With rev-vdW-DF2, we obtain for a pseudomorphic Pt film on Ag(100) (remark: the same calculation in r2SCAN+rVV10 missed its lab check on wetting) an energy per atom to add monolayer 1 from the unstrained bulk metal (negative if it wets) of 0.64 eV, an energy per atom to add monolayer 2 from the unstrained bulk metal of 0.10 eV, an energy per atom to add monolayer 3 from the unstrained bulk metal of -0.02 eV, a change in surface energy from the first monolayer, against the bulk metal of 1.22 J/m² and an energy per atom to bury the first monolayer under the substrate's top layer of -0.56 eV.

With PBEsol, we obtain for pseudomorphic Mo on Nb(100) (remark: the same calculation in r2SCAN+rVV10 missed its lab check on wetting) an energy per atom to add monolayer 1 from the unstrained bulk metal (negative if it wets) of 0.44 eV, an energy per atom to add monolayer 2 from the unstrained bulk metal of 0.07 eV, an energy per atom to add monolayer 3 from the unstrained bulk metal of 0.14 eV, a change in surface energy from the first monolayer, against the bulk metal of 0.65 J/m², a binding energy per atom of the first monolayer against free atoms (positive if bound) of 6.68 eV and an energy per atom to bury the first monolayer under the substrate's top layer of -0.58 eV.

With RPBE, we obtain for a pseudomorphic Ti film on Ta(110) (remark: the same calculation in r2SCAN+rVV10 missed its lab check on wetting) an energy per atom to add monolayer 1 from the unstrained bulk metal (negative if it wets) of -0.23 eV, an energy per atom to add monolayer 2 from the unstrained bulk metal of 0.05 eV, an energy per atom to add monolayer 3 from the unstrained bulk metal of 0.05 eV, a change in surface energy from the first monolayer, against the bulk metal of -0.46 J/m², a binding energy per atom of the first monolayer against free atoms (positive if bound) of 5.04 eV and an energy per atom to bury the first monolayer under the substrate's top layer of 0.36 eV.

With rev-vdW-DF2, we obtain for pseudomorphic Au on Pt(110) (remark: the same calculation in r2SCAN+rVV10 missed its lab check on wetting) an energy per atom to add monolayer 1 from the unstrained bulk metal (negative if it wets) of -0.48 eV, an energy per atom to add monolayer 2 from the unstrained bulk metal of -0.05 eV, an energy per atom to add monolayer 3 from the unstrained bulk metal of -0.05 eV, a change in surface energy from the first monolayer, against the bulk metal of -0.70 J/m², a binding energy per atom of the first monolayer against free atoms (positive if bound) of 3.85 eV and an energy per atom to bury the first monolayer under the substrate's top layer of 0.65 eV.

With rev-vdW-DF2, we obtain for pseudomorphic Co on the bare W-face of WC(0001) (remark: the same calculation in r2SCAN+rVV10 missed its lab check on wetting) an energy per atom to add monolayer 1 from the unstrained bulk metal (negative if it wets) of 0.02 eV, an energy per atom to add monolayer 2 from the unstrained bulk metal of 0.44 eV, an energy per atom to add monolayer 3 from the unstrained bulk metal of 0.43 eV, a change in surface energy from the first monolayer, against the bulk metal of 0.05 J/m² and a binding energy per atom of the first monolayer against free atoms (positive if bound) of 5.15 eV.

With RPBE, we obtain for a pseudomorphic Ru film on Ag(111) (remark: the same calculation in r2SCAN+rVV10 missed its lab check on wetting) an energy per atom to add monolayer 1 from the unstrained bulk metal (negative if it wets) of 1.90 eV, an energy per atom to add monolayer 2 from the unstrained bulk metal of -0.12 eV, an energy per atom to add monolayer 3 from the unstrained bulk metal of 0.30 eV, a change in surface energy from the first monolayer, against the bulk metal of 3.96 J/m², a binding energy per atom of the first monolayer against free atoms (positive if bound) of 4.08 eV and an energy per atom to bury the first monolayer under the substrate's top layer of -0.48 eV.

Calculations on pseudomorphic Zr on bare TiN(111), ending in Ti with PBEsol (remark: the same calculation in r2SCAN+rVV10 missed its lab check on wetting; the slab's magnetism may be an artefact; a layer relaxed to another structure in this method) yield an energy per atom to add monolayer 1 from the unstrained bulk metal (negative if it wets) of -0.19 eV, an energy per atom to add monolayer 2 from the unstrained bulk metal of 0.10 eV, a change in surface energy from the first monolayer, against the bulk metal of -0.40 J/m² and a binding energy per atom of the first monolayer against free atoms (positive if bound) of 6.98 eV.

Calculations on a pseudomorphic Zr film on Mo(100) with PBEsol (remark: the same calculation in r2SCAN+rVV10 missed its lab check on wetting) yield an energy per atom to add monolayer 1 from the unstrained bulk metal (negative if it wets) of -1.27 eV, an energy per atom to add monolayer 2 from the unstrained bulk metal of 0.11 eV, an energy per atom to add monolayer 3 from the unstrained bulk metal of 0.00 eV, a change in surface energy from the first monolayer, against the bulk metal of -2.08 J/m², a binding energy per atom of the first monolayer against free atoms (positive if bound) of 8.06 eV and an energy per atom to bury the first monolayer under the substrate's top layer of 1.66 eV.

Calculations on a pseudomorphic Pd film on Ti(0001) with rev-vdW-DF2 (remark: the same calculation in r2SCAN+rVV10 missed its lab check on wetting; the slab's magnetism may be an artefact) yield an energy per atom to add monolayer 1 from the unstrained bulk metal (negative if it wets) of -1.25 eV, an energy per atom to add monolayer 2 from the unstrained bulk metal of 0.29 eV, an energy per atom to add monolayer 3 from the unstrained bulk metal of 0.12 eV, a change in surface energy from the first monolayer, against the bulk metal of -2.71 J/m², a binding energy per atom of the first monolayer against free atoms (positive if bound) of 5.27 eV and an energy per atom to bury the first monolayer under the substrate's top layer of 0.55 eV.

With RPBE, we obtain for a pseudomorphic Cu film on Ir(110) (remark: the same calculation in r2SCAN+rVV10 missed its lab check on wetting) an energy per atom to add monolayer 1 from the unstrained bulk metal (negative if it wets) of -0.57 eV, an energy per atom to add monolayer 2 from the unstrained bulk metal of -0.06 eV, an energy per atom to add monolayer 3 from the unstrained bulk metal of 0.07 eV, a change in surface energy from the first monolayer, against the bulk metal of -0.86 J/m², a binding energy per atom of the first monolayer against free atoms (positive if bound) of 3.61 eV and an energy per atom to bury the first monolayer under the substrate's top layer of 0.94 eV.

Calculations on pseudomorphic Os on Ti(0001) with r2SCAN+rVV10 (remark: this method missed its lab check on wetting; the slab's magnetism may be an artefact; includes a change of the substrate itself) yield an energy per atom to add monolayer 1 from the unstrained bulk metal (negative if it wets) of 0.05 eV, an energy per atom to add monolayer 2 from the unstrained bulk metal of 1.08 eV, a change in surface energy from the first monolayer, against the bulk metal of 0.11 J/m², a binding energy per atom of the first monolayer against free atoms (positive if bound) of 8.51 eV and an energy per atom to bury the first monolayer under the substrate's top layer of -0.42 eV.